amorphous In-Ga-Zn oxide (In:Ga:Zn = 4:2:3), O atom (bonded to 1 In, 1 Ga and 1 Zn at 1.83 to 2.03 Å), defect-free, quenched sample 4 by r2SCAN with semicore states (remark: such values missed their lab check; a learned potential made the glass) -> C_Q (e²qQ/h) of ¹⁷O 4.09 MHz
non-crystalline In–Ga–Zn oxide with [In]:[Ga]:[Zn] = 3:1:2, O atom (bonded to 1 In, 1 Ga and 1 Zn; 3.45 Å from the defect) at interstitial H (charge +1; as a hydroxyl; nearest metals Zn at 2.4 Å, In at 2.5 Å, In at 2.7 Å, Ga at 3.0 Å and In at 3.0 Å) by DFT (r2SCAN) (remark: such values missed their lab check; a learned potential made the glass) -> C_Q (e²qQ/h) of ¹⁷O 5.18 MHz, quadrupolar asymmetry 0.20
low-density amorphous InGaZnO₄ (5.24 g/cm³), O atom (bonded to 2 Ga and 1 Zn; 2.83 Å from the defect) at interstitial H (charge -1; as a hydroxyl; nearest metals Zn at 2.4 Å, Zn at 2.4 Å, Ga at 2.7 Å, In at 3.0 Å and Zn at 3.4 Å) by DFT (r2SCAN) (remark: such values missed their lab check; a learned potential made the glass; metals trap two of the electrons, and in HSE06 such forms are almost never as stable as charge +1; includes a lasting rearrangement of the glass) -> C_Q (e²qQ/h) of ¹⁷O 5.24 MHz, quadrupolar asymmetry 0.61
amorphous In-Ga-Zn oxide (In:Ga:Zn = 2:1:1), O atom (bonded to 3 In and 1 Zn at 2.05 to 2.29 Å), defect-free, quenched sample 3 by LAK on r2SCAN geometries (remark: such values missed their lab check; a learned potential made the glass) -> C_Q (e²qQ/h) of ¹⁷O -2.66 MHz
a-InGaO (In:Ga = 3:1), O atom (bonded to 4 In; 3.49 Å from the defect) at an O vacancy (charge 0; the missing O was bonded to 3 In and 1 Ga; nearest metals Ga at 1.6 Å, In at 1.9 Å, In at 2.4 Å, In at 2.5 Å and In at 3.7 Å) by DFT (r2SCAN) (remark: such values missed their lab check; a learned potential made the glass) -> C_Q (e²qQ/h) of ¹⁷O 1.69 MHz, quadrupolar asymmetry 0.87
a-InGaO (In:Ga = 2:1), O atom (bonded to 3 In and 1 Ga; 3.85 Å from the defect) at an O vacancy holding one H (charge +1; as H on metal; the missing O was bonded to 2 In and 1 Ga; nearest metals Ga at 1.9 Å, In at 2.0 Å, In at 2.1 Å, Ga at 3.4 Å and In at 3.6 Å) by DFT (r2SCAN) (remark: such values missed their lab check; a learned potential made the glass) -> C_Q (e²qQ/h) of ¹⁷O -1.67 MHz, quadrupolar asymmetry 0.38
a-InZnO (In:Zn = 1:1), O atom (bonded to 3 In and 1 Zn at 2.10 to 2.28 Å) (the higher in coupling of 2 such), defect-free, quenched sample 1 by DFT (r2SCAN) (remark: such values missed their lab check; a learned potential made the glass) -> C_Q (e²qQ/h) of ¹⁷O -2.20 MHz, quadrupolar asymmetry 0.51
amorphous In-Ga-Zn oxide (In:Ga:Zn = 1:1:4), O atom (bonded to 1 Ga and 2 Zn at 1.84 to 2.02 Å), defect-free, quenched sample 1 by LAK on r2SCAN geometries (remark: such values missed their lab check; a learned potential made the glass) -> C_Q (e²qQ/h) of ¹⁷O 3.50 MHz